First-principles data

r²SCAN+rVV10 run on amorphous Si3N4 with 4.3 NH2 and 4.3 NH per nm², band of the antisymmetric N-H stretch of hydrogen-bonded NH2 bonded to Si (one mode per cell) at the reacting site after the step N-H* + SiMe3(NMe2) → N-SiMe3* + HNMe2, 1.2 nm² cell (remark: one small patch, and a learned potential made the glass; the product may have lower forms) finished: mean length of the bonds involved in the stretch = 1.010 Å, interatomic force constant along the bond axis, from the Cartesian Hessian = 42.2 eV/Å²
r²SCAN ΔSCF on r²SCAN+rVV10 geometries run on α-cristobalite SiO2(101) with OSiMe3 and OH coverages of 2.4 and 2.4 nm⁻², O atom (in a molecule with no bond to the surface; bonded to C; accepting an H bond from O) of intact adsorbed CF3COOH, coverage 0.61 per nm² (remark: not checked against measurements; one of several forms of this termination; at best metastable, as a reacted form is lower) finished: O 1s BE shift (reference: O attached to C in CF3COOH vapor) = -1.49 eV, O 1s CLS in the initial-state approximation, relative to O bonded to C in isolated CF3COOH molecules = -0.33 eV, final-state relaxation contribution to the O 1s chemical shift from oxygen bonded to carbon in the free CF3COOH molecule = -1.16 eV
LAK with a full core hole on r²SCAN geometries run on amorphous In-Ga mixed oxide with a molar In-to-Ga ratio of 3:1, O atom (neighbours In at 2.17 Å (which has 5 O), In at 2.19 Å (5 O), In at 2.26 Å (4 O), In at 2.32 Å (5 O); 2.41 Å from the defect) at an O vacancy (charge 0; the missing O was bonded to 3 In; nearest metals In at 1.6 Å, In at 1.8 Å, In at 2.3 Å, Ga at 3.6 Å and In at 3.8 Å) (remark: such values missed their lab check; a learned potential made the glass) finished: O K-edge XANES onset shift (same atom, with defect minus without) = -0.39 eV, centre-of-gravity shift of the O K-edge absorption spectrum with respect to the same atom in the defect-free cell = -0.15 eV
DD-PBE0 on HSE06 geometries run on InGaZnO4 (space group P2/m), Li on Zn's site next to W on In's site, Ga and Zn ordered in rows, charge +1, spin 1/2, on the In site with 6 O at a mean 2.19 Å, about C1 symmetry (remark: sensitive to the k-mesh) finished: summed spin population Σρ(Ga) = 0.01 electrons, summed spin population Σρ(In) = 0.03 electrons, summed spin population Σρ(Li) = 0.00 electrons, summed spin population Σρ(O) = 0.19 electrons, summed spin population Σρ(W) = 0.77 electrons, summed spin population Σρ(Zn) = 0.00 electrons
r²SCAN+rVV10 run on p(2×1)-O/Mo(110) (0.5 ML, threefold hollow), C atom (in C9H21O3Ti; bonded to H, O and 2 C; one of 3 alike) of reacted Ti(OiPr)4 (split into C9H21O3Ti (on Mo and O) and C3H7O (on Mo)), coverage 0.55 per nm² (remark: other products may be lower) finished: carbon–hydrogen bond length = 1.10 Å, carbon–oxygen bond length = 1.45 Å, C-C bond distance = 1.51 Å, vertical position with respect to the top non-H surface atom prior to adsorption = 2.0 Å
harmonic transition-state theory on optB88-vdW//rev-vdW-DF2 run on reaction Al(CH3)(Cp)* → Al(Cp)* + CH3* on Al/Co-terminated CoAl(110) (remark: the same calculation in rev-vdW-DF2 missed its lab check on barriers; an adsorbate's ring lies on the surface, and has nearly left its metal) finished: log10 of the forward rate constant in s⁻¹ at 200 °C = 0.3, log10 of the forward rate constant in s⁻¹ at 300 °C = 2.3, log10 of the forward rate constant in s⁻¹ at 400 °C = 3.7
DD-RSH-CAM run on Si2CN4 (silicon carbodiimide nitride) (space group Aea2, no. 41), molybdenum-for-carbon substitution (MoC) (remark: a further charge may be stable) finished: upper limit of the stable charge-state range = 2 e
HSE06 hybrid DFT run on BN (boron nitride) (space group F-43m, no. 216), pair made of a magnesium-for-boron substitution and a beryllium-for-boron substitution (MgB–BeB), in its lowest form at each charge (remark: not checked against measurements) finished: acceptor ionization energy (0/1-) = 0.53 eV, ∂(ε(0/-1) − E_VBM)/∂P = 1 meV/GPa, pressure dependence of the (0/-1) level depth below E_C, d(E_C − E_T)/dP = 2 meV/GPa
PW6B95-D3(BJ)//ωB97X-D3(BJ) run on the reactant complex of the gas-phase abstraction Ti(CH3)Cl3 + H → Ti(CH2)Cl3 + H2, doublet (remark: not checked against measurements) finished: enthalpy relative to the separated reactants at 298 K = -1.0 kJ mol⁻¹
r2SCAN meta-GGA run on Ru (elemental ruthenium) (space group P63/mmc, no. 194), diffusion of interstitial argon (remark: not checked against measurements; the small cell strains the interstitial, raising its energy; the small cell strains the saddle, raising its energy) finished: diffusion barrier in the (001) plane without zero-point correction = 0.91 eV, zero-point-corrected activation energy for migration in the (001) plane = 0.89 eV
r²SCAN+rVV10 run on single W adatom on the Cu_0.75Ni_0.25 top layer of Cu(100) (remark: not checked against measurements; a lower route may have been missed; probably depends on the cell's size; functionals disagree on its spin; the added element's arrangement is assumed) finished: exchange-mechanism migration barrier of the adatom at the surface = 0.506 eV
transition-state theory with Eckart tunneling on CCSD(T)//ωB97X-D3(BJ) run on the gas-phase protolysis SiH(CH3)3 + H2 → SiH2(CH3)2 + CH4 (remark: the same calculation in ωB97M-V missed its lab check on rates) finished: log₁₀ of the second-order rate constant (cm³ molecule⁻¹ s⁻¹) in the infinite-pressure limit at 100 °C = -53.6, log₁₀ of the second-order rate constant (cm³ molecule⁻¹ s⁻¹) in the infinite-pressure limit at 200 °C = -45.1, log₁₀ of the second-order rate constant (cm³ molecule⁻¹ s⁻¹) in the infinite-pressure limit at 300 °C = -39.4, log₁₀ of the second-order rate constant (cm³ molecule⁻¹ s⁻¹) in the infinite-pressure limit at 400 °C = -35.3
RPBE run on a Si dangling bond (backed by three C) near the interface of nitrided SiO2 on the polar faces of 4H-SiC, 0.7 Å into the 4H-SiC from interface 1, the Si face, (0001), of 4H-SiC against nitrided SiO2, total charge 0, reaction: Si-H + HCl → Si-Cl + H2 (remark: one path at one site in one model; not checked against measurements) finished: initial-state energy E_IS referenced to the isolated neutral passivated dangling bond and HCl(g) = 2.31 eV, E(TS) w.r.t. isolated passivated site (q = 0) + gas-phase HCl = 3.28 eV, reaction energy for infinitely separated reactants and products = 0.06 eV
r²SCAN+rVV10 run on polar orthorhombic (Pca21) Hf0.5Zr0.5O2 with Y on 3.12% of the cation sites and F on 1.56% of the anion sites, stress-free, one quasi-random Zr16Hf15YO63F cell finished: crystal volume per cation-sublattice site = 33.70 Å3, avg. polar displacement of anions vs. ideal fluorite lattice sites = 0.285 Å
DFT (PBEsol) run on hexagonal lanthanum sesquioxide, diffusion of interstitial palladium, path: the lowest for long-range travel within one plane, charge 0 (remark: not checked against measurements) finished: activation barrier for hopping = 0.08 eV
HSE06 ΔSCF on r²SCAN geometries run on amorphous phase of In-Ga-Zn-O with 5:1:6 cation stoichiometry, Zn atom (with a share of the trapped electrons; neighbours O at 1.95, 1.96 and 2.05 Å; nearest metal Ga at 2.65 Å; 1.91 Å from the defect) at an O vacancy holding one H (charge -1; as H on metal; the missing O was bonded to 1 In, 1 Ga and 2 Zn; nearest metals Ga at 1.5 Å, Zn at 1.9 Å, In at 2.0 Å, Zn at 2.7 Å and Zn at 2.8 Å) (remark: not checked against measurements; a learned potential made the glass; it may ionize in a larger cell; metals trap two of the electrons, and in HSE06 such forms are almost never as stable as charge +1; without the cell's charged background, about 0.2 eV higher per unit of positive charge) finished: XPS chemical shift ΔE_b of the Zn 2p level relative to its mean in the defect-free film = 0.25 eV
RPBE at r²SCAN's lattice run on rutile tin(IV) oxide, pair made of interstitial hydrogen and a zinc-for-tin substitution (H_i–Zn_Sn), charge -1, C1 symmetry, local vibrational mode: the 2nd highest of 2, a bend or wag of H across its bond to O finished: harmonic wavenumber = 1103 cm⁻¹
r2SCAN meta-GGA run on NbAl3 (niobium trialuminide) (space group I4/mmm, no. 139), D022 structure, in uniaxial strain normal to (110), lateral lattice held finished: strain energy at 18% tensile strain = 321.3 meV atom⁻¹, strain energy at 21% tensile strain = 404.0 meV atom⁻¹, strain energy at 24% tensile strain = 487.7 meV atom⁻¹, strain energy at 27% tensile strain = 570.4 meV atom⁻¹
PBEsol on HSE06 geometries run on monoclinic ZrO2 (space group P21/c), La on Zr's site next to a vacancy of O, charge +2, spin 1/2, on the O site with 3 Zr at a mean 2.09 Å, about C1 symmetry, nucleus: Zr with 7 O at 2.04 to 2.62 Å, 2.62 Å from the atom with the most spin (remark: the isotropic part is numerically unsure by about 3 MHz; the isotropic part lacks core polarization) finished: ⁹¹Zr Fermi contact term A_iso = 2.63 MHz
r2SCAN meta-GGA run on amorphous Ga-Zn oxide (Ga:Zn = 5:1), H atom (neighbours Ga at 1.58 Å (which has 3 O); nearest O at 2.60 and 2.60 Å) at an O vacancy with one H 2.4 Å away (charge -1; as H on metal; the missing O was bonded to 2 Ga and 1 Zn; the metals nearest to the vacant site are Ga at 1.5 Å, Zn at 1.7 Å, Ga at 2.1 Å, Ga at 2.6 Å and Ga at 2.9 Å) (remark: such values missed their lab check, which had only other elements; a learned potential made the glass; metals trap two of the electrons) finished: ²H quadrupole coupling constant C_Q = 0.069 MHz, EFG asymmetry parameter η = 0.08
r²SCAN+rVV10 run on a-HfO2 surface at a coverage of 6.7 OH/nm², band of the O-H stretch of weakly hydrogen-bonded OH bonded to two Hf (the lower in wavenumber of 2 such; one mode per cell) at the reacting site before the step O-HfCl3* + H2O → O-HfCl2(OH)* + HCl (earlier: HfCl4 binds at O-H and loses Cl as HCl), 1.2 nm² cell (remark: not checked against measurements; one small patch, and a learned potential made the glass) finished: IR intensity per cell from the dynamic dipole normal to the surface = 79 km/mol
r²SCAN with HSE06 band edges run on HfSiO4 (hafnium(IV) silicate) (space group I41/amd, no. 141), interstitial manganese (Mn_i), with the pure elements as reservoirs (remark: a lower state may be missing; not checked against measurements) finished: formation energy with the Fermi level at midgap = 3.07 eV, preferred defect charge q with the electron chemical potential at mid-gap = 2 e
HISS run on an O vacancy with added F near the interface of Al2O3 on Ge(001), 0.4 Å into the amorphous Al2O3 from interface 1, the upper (001) face of Ge against Al2O3 (remark: one site in one model; includes a wider rearrangement of the stack; the carrier is trapped on other atoms nearby; its rebonding leaves an atom further out short of a bond; its depth differs with its charge; not checked against measurements) finished: energy released on binding a free F atom, with the defect in charge state -1 both before and after = 5.10 eV
r²SCAN on HSE06 geometries run on bixbyite diindium trioxide, silver-for-indium substitution (AgIn), charge -1, spin 1/2, on the In site with 6 O at a mean 2.19 Å, about C2 symmetry, nucleus: In with 6 O at 2.15 to 2.23 Å, 3.34 Å from the atom with the most spin, mean of 2 alike finished: ¹¹⁵In nuclear quadrupole coupling constant = -96.8 MHz, net unpaired spin inside the atomic Voronoi polyhedron = -0.002 electrons
PBEsol on r²SCAN geometries run on RuTi intermetallic (space group Pm-3m, no. 221), cadmium-for-ruthenium substitution (CdRu) (remark: not checked against measurements) finished: heat of solution of cadmium (references: bulk Cd and bulk Ru) = 2.45 eV
HSE06 hybrid DFT run on β-gallium sesquioxide, pair made of a nitrogen-for-oxygen substitution and a lithium-for-gallium substitution (NO–LiGa), charge +1, spin 1, on the Ga site with 4 O at a mean 1.84 Å and the O site with 3 Ga at a mean 1.91 Å, about C1 symmetry, nucleus: Ga with 4 O at 1.83 to 1.85 Å, 3.99 Å from the atom with the most spin (remark: the isotropic part lacks core polarization) finished: A_iso(⁶⁹Ga) = 5.04 MHz, ⁶⁹Ga anisotropic hyperfine parameter b (A∥ = a + 2b) = 0.70 MHz
r²SCAN-D4//ωB97X-D3(BJ) run on gas-phase CO⁺ formation via e⁻ + Cr(C6H6)(CO)2 → Cr(C6H6)(CO) + CO⁺ + 2e⁻ (remark: not checked against measurements; a ground state's spin is unsure) finished: thermodynamic threshold energy at 0 K = 15.71 eV
r2SCAN meta-GGA run on ordered Hf0.5Zr0.5O2 (space group Pc, no. 7), pair made of an yttrium-for-hafnium substitution and a carbon-for-oxygen substitution (YHf–CO), polar orthorhombic phase, Hf and Zr in alternate (001) planes, charge -1, on the O site with 2 Hf at 2.12 to 2.24 Å and 2 Zr at 2.15 to 2.26 Å, atom: Y with 7 O at 2.22 to 2.98 Å and 1 C at 2.45 Å, part of the defect finished: ground-state Bader charge of Y = 2.21 e
DFT (PBEsol) run on W (wolfram) (space group Im-3m, no. 229), aluminum as a solute on the (110) face, unreconstructed, with the step along [1-11], on the vicinal (5 4 -1) surface with terraces 11.6 Å wide, one Al per 8.2 Å of step, with Al in place of a top-layer W atom at the step's foot finished: height relative to the unrelaxed step edge = -2.08 Å, lateral offset from the unrelaxed step edge toward the lower terrace = 1.42 Å, shortest Al-W interatomic distance = 2.73 Å
HSE06-D3(BJ)//r²SCAN+rVV10 run on bare CuO(111), reaction Cu* + ZrCl4(g) → [1 Zr in Cu's place, with 2 Cl adsorbed]* + CuCl2(g) at a top Cu atom (originally bonded to 3 O), 1.39 nm² cell (remark: not checked against measurements; a lower magnetic state may exist; r2SCAN+rVV10 distorts this crystal's cell) finished: conversion-step reaction energy (negative = exothermic) = -1.92 eV
r²SCAN on HSE06 geometries run on wurtzite AlN (space group P63mc), Li on Al's site next to Mg on Al's site, charge 0, spin 3/2, about Cs symmetry, nucleus: Mg with 4 N at 2.00 to 2.08 Å, part of the defect, 2.08 Å from the atom with the most spin finished: C_Q(²⁵Mg) = 11.1 MHz, net unpaired spin inside the atomic Voronoi polyhedron = 0.013 electrons
r2SCAN meta-GGA run on amorphous phase of In-Ga-Zn-O with 4:1:1 cation stoichiometry, In atom (with a share of the trapped electrons; neighbours O at 2.08, 2.09, 2.15 and 2.22 Å; nearest metal In at 3.08 Å; 2.03 Å from the defect) at an O vacancy (charge 0; the missing O was bonded to 4 In; nearest metals In at 1.8 Å, In at 2.0 Å, In at 2.4 Å, In at 2.7 Å and In at 3.6 Å) (remark: not checked against measurements; a learned potential made the glass; it may ionize in a larger cell; with the core hole its sign may differ) finished: In 1s binding energy shift in the initial-state approximation, relative to the In mean in the pristine film = 0.36 eV, initial-state In 1s core-level shift (CLS) from the same atom's binding energy in the pristine structure = 0.30 eV